Calculated properties

r2SCAN with HSE06's shift run on amorphous N38Si32H30 (ρ = 2.581 g/cm³) (remark: a learned potential made the glass; this method failed a lab check: refractive index) finished: refractive index at 633 nm = 2.025